First-principles data

Crystal, Space group, Method, Frequency of the most intense Raman mode [cm-1], Area percentage of the strongest Raman peak, Absolute Raman scattering efficiency of the strongest line [×10⁻⁹ per cm per sr], Spectrally integrated Raman efficiency (all bands) [×10⁻⁹ per cm per sr], Average electronic contribution to the dielectric constant
SrGeTeO6, P312, r2SCAN, 715, 84, 280, 330, 3.22